Simulation summary

| Formula | Space group | Case | Theory | Remark | Result |
|---|---|---|---|---|---|
| m-zirconium(IV) oxide | - | Al–La defect pair (Al_Zr–La_Zr), charge -1, spin 1/2, about C1 symmetry, nucleus: Zr with 7 O at 2.02 to 2.34 Å, 3.62 Å from the atom with the most spin | PBEsol on HSE06 geometries | this charge is never the stable one; the isotropic part is numerically unsure by about 3 MHz; the isotropic part lacks core polarization | isotropic component of the ⁹¹Zr hyperfine tensor 4.15 MHz |
| the gas-phase dissociation Ni(OH)(hfac)⁺ → Ni(OH) + hfac⁺ (rearranged) | - | hfac: hexafluoroacetylacetonato | ωB97M-V//ωB97X-D3(BJ) | not checked against measurements; a ground state's spin is unsure; spin-contaminated | dissociation energy at 0 K 4.59 eV |
| amorphous In-Ga oxide (In:Ga = 3:1) | - | O atom (neighbours Ga at 1.95 Å (which has 6 O), In at 2.00 Å (4 O), In at 2.08 Å (5 O)), defect-free, quenched sample 5, 1 eV broadening, energy scale calibrated to ZnO's measured peak | LAK with a full core hole on r2SCAN geometries | not checked against measurements; a learned potential made the glass | O K-edge σ_abs at peak 1 of 5 0.60 Mb; O K-edge absorption cross section at the 2nd of 5 peaks 0.84 Mb; oxygen K-edge X-ray absorption cross section at peak 3 of 5 0.58 Mb; σ_abs at the 4th of 5 O K-edge maxima 0.62 Mb; σ_abs at the 5th of 5 O K-edge maxima 0.44 Mb |
| the reaction Mo((CH3)3CN)2(N(CH3)2)2* → Mo(CH3C(CH2)(CH3)N)((CH3)3CN)(N(CH3)2)2* + H* on Si-terminated tetragonal MoSi2(112) precovered with 1.8 (CH3)3CN per nm² | - | 1.65 nm² cell | optB88-vdW//rev-vdW-DF2 | the same calculation in rev-vdW-DF2 missed its lab check on clean surfaces' barriers; the surface itself rearranges | forward activation barrier from the adsorbed reactant 2.08 eV; ETS relative to the gas-phase reactant 0.24 eV |
| clean β-Ga2O3(010) surface | - | band of the Ga-O stretch of O bonded to Ga and Mo (one mode per cell) at the reacting site after the step MoO2Cl2 → MoO2Cl* + Cl*, 1.4 nm² cell | r2SCAN+rVV10 | such values missed their lab check in r2SCAN+rVV10; other bonds also changed, which the equation doesn't show; the product may have lower forms | harmonic frequency 499 cm⁻¹ |
| amorphous phase of HfSiO4 | - | reaction Si-O + NH3 → Si-NH2 + H-O of one molecule with one Si-O bond, at one 1.59 Å bond picked for a low transition state, with the attacked Si bonded to 4 O, and the leaving O to 1 Si and 1 Hf at an angle of 117° to the bond, before the molecule comes | r2SCAN+rVV10 | a learned potential made the glass | QTAIM charge of the attacked Si center 3.24 e; atoms-in-molecules (AIM) net charge of the leaving oxygen -1.45 e |
| amorphous indium-gallium oxide (2:1 In:Ga) | - | O atom (bonded to 2 In and 1 Ga; to 3 In and 1 Ga without the defect; 1.81 Å from the defect) at interstitial H (charge -1; as a hydroxyl; nearest metals In at 2.4 Å, In at 2.5 Å, In at 2.5 Å, In at 2.9 Å and Ga at 3.2 Å) | HSE06 on r2SCAN geometries | such values missed their lab check; a learned potential made the glass; it may ionize in a larger cell; metals trap two of the electrons, and in HSE06 such forms are almost never as stable as charge +1; includes a lasting rearrangement of the glass | oxygen-17 quadrupolar coupling C_Q 4.44 MHz |
| wurtzite aluminium nitride | - | substitutional Ni impurity at the Al site (Ni_Al), charge -2, spin 1/2, about Cs symmetry, nucleus: Al with 4 N at 1.88 to 1.89 Å, 5.06 Å from the atom with the most spin | HSE06 | - | e²qQ/h of ²⁷Al -0.51 MHz; Voronoi spin population of the atom 0.001 electrons; local p-channel spin population (PAW-sphere projection) 0.001 electrons |
| reaction Ir(Me-amd)(CO)2* → Ir(CO)2* + Me-amd* on Ir(111) precovered with 11.2 Al per nm² | - | 1.61 nm² cell, Me-amd: N,N'-dimethylacetamidinate | harmonic transition-state theory on optB88-vdW//rev-vdW-DF2 | the same calculation in rev-vdW-DF2 missed its lab check on clean surfaces' barriers; the surface itself rearranges; an adsorbed state may be short-lived; the search may have missed a lower arrangement of the layer; may be too fast, as any rise to the separated fragments isn't counted | log10 of the forward rate coefficient in s⁻¹ at 200 °C 12.1; log10 of the forward rate coefficient in s⁻¹ at 300 °C 12.4; log10 of the forward rate coefficient in s⁻¹ at 400 °C 12.5 |
| clean MgO(100) after replacing O with 2 F at 5.7 nm⁻² | - | recoil ejection of Mg from the surface, kick along the outward normal to the Mg atom, which has 3 Mg-O and 2 Mg-F bonds to the surface and lies 2.27 Å below the highest atom, 1.41 nm² cell at 0 K, one trajectory after a recoil of 13.92 eV | r2SCAN molecular dynamics | - | sphere-integrated magnetic moment on the Mg after 51.69 fs 0.22 μ_B; sphere-integrated magnetic moment on the Mg after 65.86 fs 0.17 μ_B; sphere-integrated magnetic moment on the Mg after 82.29 fs 0.11 μ_B; sphere-integrated magnetic moment on the Mg after 100 fs 0.08 μ_B; sphere-integrated magnetic moment on the Mg after 118 fs 0.08 μ_B |
| In2O3 (amorphous) | - | In atom (bonded to 6 O; to 5 O without the defect; 3.45 Å from the defect) at an O vacancy with one H 3.8 Å away (charge -1; as H on metal; the missing O was bonded to 3 In; the metals nearest to the vacant site are In at 1.8 Å, In at 1.9 Å, In at 2.2 Å, In at 3.5 Å and In at 3.5 Å) | LAK on r2SCAN geometries | such values missed their lab check, which had only other elements; a learned potential made the glass; it may ionize in a larger cell; metals trap two of the electrons, and in HSE06 such forms are almost never as stable as charge +1 | ¹¹⁵In NQCC (C_Q) -226 MHz |
| monoclinic hafnium(IV) oxide | - | F–La defect pair (F_O–La_Hf), charge +1, spin 1/2, on the O site with 3 Hf at a mean 2.08 Å, about C1 symmetry, nucleus: O with 2 Hf at 2.04 to 2.11 Å, 1 O at 2.09 Å and 1 La at 2.35 Å, with the most spin | HSE06 | - | local p-channel spin population (PAW-sphere projection) 0.423 electrons |
| Al3Ni2 | No. 164 | free-standing (11-20) nanofilm (thickness 1 nm), 5 atomic layers, 300 K, current along [0001] | r²SCAN | not checked against measurements | width-normalized ballistic conductance 7.03 G₀/nm; area-normalized ballistic conductance 0.544 ×10¹⁵ S/m²; ballistic conductance per unit area relative to bulk 1.27; (σ/τ)/(σ/τ)_bulk at equal constant τ 1.03 |
| single iron adatom at the B-type step edge, with its triangular microfacet, on titanium (0001) | - | - | transition-state theory on RPBE with PBEsol's prefactor | the same calculation in r2SCAN+rVV10 missed its lab check on barriers; the adatom is metastable, as it's lower once it enters or rearranges the surface; functionals disagree on its spin; the prefactor is assumed, and may be tenfold off | exchange rate per path for step descent at 25 °C 2.8e+08 s⁻¹; exchange rate per path for step descent at 100 °C 1.7e+09 s⁻¹; exchange rate per path for step descent at 250 °C 1.4e+10 s⁻¹; exchange rate per path for step descent at 400 °C 4.6e+10 s⁻¹ |
| amorphous gallium-zinc oxide (1:2 Ga:Zn) | - | Zn atom (bonded to 4 O at 1.93 to 2.09 Å) (the lower in coupling of 2 such), defect-free, quenched sample 7 | r²SCAN | such values missed their lab check; a learned potential made the glass | ⁶⁷Zn C_Q -16.8 MHz; ηQ 0.48 |
| TaN (tantalum(III) nitride) | No. 189 | Be dissolved, rich limits set by the pure elements or spontaneous vacancies, ignoring other compounds | optB86b-vdW on r2SCAN geometries | not checked against measurements; may not be converged with the cell's size; this route is in doubt | activation energy for interstitial diffusion at equilibrium under Ta-rich conditions, referenced to the most stable site 3.53 eV; activation energy for interstitial diffusion at equilibrium under N-rich conditions, referenced to the most stable site 6.21 eV |
| α-cristobalite SiO2(101) with 4.9 single silanols per nm² | - | band of the Si-O stretch of OH bonded to Hf and Si (mixed with the torsion of OH bonded to Si; 2 modes per cell) at the reacting site before the step Hf-O-H* + Zr(NMe2)4 → Hf-O-Zr(NMe2)3* + HNMe2 (earlier: HfCl4 binds at O-H and loses Cl as HCl, then H2O replaces the grafted group's Cl with OH, releasing HCl (three times)), 1.6 nm² cell | rev-vdW-DF2 | not checked against measurements | infrared intensity per cell for polarization perpendicular to the surface 41 km/mol |
| clean aluminum (111) surface | - | ordered monolayer of the carboxylic acid C12H24O3 (R-COOH → RCOO* + ½ H2, R = 11-hydroxyundecyl) | r2SCAN+rVV10 on rev-vdW-DF2 geometries | this kind of calculation missed its lab check | grafting density σ with minimum energy per molecule (σ = 3.63, 4.15 or 4.84) 4.84 molecules/nm² |
| a single Mn adatom at an A step (with a square microfacet) of Hf(0001) | - | - | transition-state theory on r2SCAN+rVV10 with PBEsol's prefactor | this method missed its lab check on barriers; the search for paths was incomplete; a saddle lies slightly off the traced path; functionals disagree on its spin; the slab's magnetism may be an artefact; the prefactor is assumed, and may be tenfold off | step-down hop rate per path at 25 °C 4.2e-06 s⁻¹; step-down hop rate per path at 100 °C 0.014 s⁻¹; step-down hop rate per path at 250 °C 150 s⁻¹; step-down hop rate per path at 400 °C 26000 s⁻¹ |
| (0001) surface of β-Si3N4 bearing 6.0 NH2 and 6.0 NH per square nanometer | - | band of the antisymmetric Si-N stretch of NH bonded to two Si (one mode per cell) at the reacting site after the step N-H* + SiPh(OMe)3 → N-SiPh(OMe)2* + MeOH, 1.5 nm² cell | PBEsol | not checked against measurements; the product may have lower forms | infrared intensity per cell for polarization perpendicular to the surface 97 km/mol |
| amorphous gallium-zinc oxide (2:1 Ga:Zn) | - | Ga atom (with a share of the trapped electrons; neighbours O at 1.86, 1.87 and 1.92 Å; nearest metal Ga at 2.43 Å; 2.77 Å from the defect) at an O vacancy (charge 0; the missing O was bonded to 3 Ga; nearest metals Ga at 1.4 Å, Ga at 2.2 Å, Ga at 2.8 Å, Zn at 3.3 Å and Ga at 3.3 Å) | r²SCAN | such values missed their lab check; a learned potential made the glass | ⁷¹Ga quadrupole coupling constant (C_Q) -20.7 MHz; ηQ 0.73 |
| amorphous Si2N2O surface bearing 1.7 NH2 groups, 3.4 OH groups and 3.4 NH groups per square nanometer | - | etch step (*N)(*O)2SiF + HCl(g) → (*N)(*O)SiClF + *OH (HCl breaking the Si-O back bond), at the Si that starts bonded to F at 1.59, O at 1.62, O at 1.62 and N at 1.70 Å, whose 1.62 Å bond breaks, 1.18 nm² cell | r2SCAN+rVV10 | one patch of a glass that a learned potential made; one site of one small amorphous model; the surface is metastable, as it has a lower form | ZPE correction to ETS (referenced to the separated reactants) 0.08 eV |
| bare W(110) surface | - | surface W atom (bonded to 10 W, and to Cl and Al of the adsorbate; 0.1 Å above the adsorbate-free surface's top heavy atom) beside the adsorbed product of the step AlCl3 → AlCl2* + Cl*, coverage 0.88 per nm² | PBEsol ΔSCF on r2SCAN+rVV10 geometries | its lab check passed, but had no case like this; the product may have lower forms | BE(W 4f7/2) relative to the Fermi edge with single-line experimental calibration 31.35 eV; binding energy offset of the tungsten 4f7/2 photoemission peak from the substrate's own peak -0.04 eV |
| short-circuited TiN(111)/wz-Al0.67Sc0.33N(0001)/TiN(111) heterostructure with each electrode terminated by its Ti plane | - | 8 cation planes thick, ordered alloy with zigzag chains of the rarer cation, rock-salt TiN strained to fit the film, abrupt single-domain model, with Sc in place of all the outermost cations at its top interface, at the top electrode | RPBE on r2SCAN+rVV10 geometries | the same calculation in r2SCAN+rVV10 missed its lab check; the electrode is strained by up to 5.6%; carriers spilled into the film in r2SCAN+rVV10, so barriers and fields reflect a pinned band edge, not the interface; includes any change in the interface's bonding | ΔΦB for electrons (P away from electrode − P toward electrode) -1.85 eV |
| amorphous indium-gallium oxide (1:2 In:Ga) | - | In atom (bonded to 5 O and 1 H; to 6 O without the defect; 1.98 Å from the defect) at an O vacancy holding two H (charge +2; as one H on metal and a hydroxyl; the missing O was bonded to 1 In and 2 Ga; nearest metals Ga at 1.9 Å, In at 2.2 Å, Ga at 2.5 Å, Ga at 2.8 Å and Ga at 3.6 Å) | HSE06 on r2SCAN geometries | such values missed their lab check, which had only other elements; a learned potential made the glass | ¹¹⁵In NQCC (C_Q) -133 MHz |
| RhO(CH2CHCH2)* → RhO* + CH2CHCH2* on Rh(100) | - | - | RPBE//rev-vdW-DF2 | - | forward activation barrier from the adsorbed reactant 0.29 eV |
| reaction SiN(C(CH3)(NCH(CH3)2))(CH(CH3)2)* → iPr-amd* + Si* on Ni/Si-terminated NiSi(010) (axes b < a < c) | - | iPr-amd: N,N'-diisopropylacetamidinate | harmonic transition-state theory on r2SCAN+rVV10//rev-vdW-DF2 | the same calculation in rev-vdW-DF2 missed its lab check on barriers; the surface itself rearranges | log10 of the forward rate coefficient in s⁻¹ at 200 °C 7.6; log10 of the forward rate coefficient in s⁻¹ at 300 °C 8.4; log10 of the forward rate coefficient in s⁻¹ at 400 °C 9.0; log10(k_rev/s⁻¹) at 300 °C, per site at unit coverages 5.3 |
| aqueous conversion of [Mo(C6H6O7)(OH)2(H2O)] (octahedral, triplet, ligand bound by 1 alcohol OH and 2 carboxyl O, protonated at carboxyl O and coordinated alcohol O) to [MoO(C6H6O7)(H2O)3] (octahedral, singlet, ligand bound by 1 alcohol O and 1 carboxyl O, protonated at carboxyl O ×2) | - | balanced by liquid water; ligand, in any protonation state: citrate | ωB97M-V/SMD//B3LYP-D4 with 12 explicit outer waters and a learned potential's vibrations | not checked against measurements; unsure by about 10 kJ/mol | standard Gibbs free energy change at 25 °C 13.0 kJ mol⁻¹ |
| SiO2/Si(110) | - | O atom (bonded to 2 Si at 1.61 to 1.63 Å with an angle of 150°; 2.5 Å from the defect's centre; 0.2 Å into the amorphous SiO2 from the interface) at interstitial H (charge +1; 1.3 Å into the Si from the interface) in a stack | r2SCAN ΔSCF on HSE06 geometries | atoms' shifts narrowly missed their lab check; one small model of the interface | O 1s chemical shift from the average binding energy in the bulk-like region of the amorphous SiO2 in the absence of the defect -0.12 eV |
| BAs | F-43m | interstitial O at the As core of the 30° Shockley partial, Burgers vector 1/6⟨112⟩, line along ⟨110⟩, glide plane (111), core structure: glide set, with its core atoms paired along the line, one defect per 13.5 Å of line | HSE06 on r2SCAN geometries | the same calculation in r2SCAN missed its lab check in Si | Eb to the dislocation (Eb > 0 attractive), EF − E_VBM = 0.12 eV 1.78 eV; Eb to the dislocation (Eb > 0 attractive), EF − E_VBM = 1.16 eV 1.78 eV |
| reaction CH* → C* + H* on Al-terminated γ-TiAl(110) precovered with 15.3 Al per nm² | - | 1.37 nm² cell | RPBE//rev-vdW-DF2 | - | forward activation barrier from the adsorbed reactant 1.56 eV; Ea,rev (from separately adsorbed products) 1.66 eV; coverage-induced shift of the transition-state energy from its clean-surface value, both relative to the gas phase 0.70 eV |
| fluorine substituting for oxygen in amorphous gallium zinc oxide with Ga:Zn = 1:1 | - | mean over sites | DD-PBE0 | a learned potential made the glass; not checked against measurements; some of its traps are shallow in r2SCAN, and may ionise in a larger cell | transition level ε(+/−) measured down from the CBM 0.29 eV |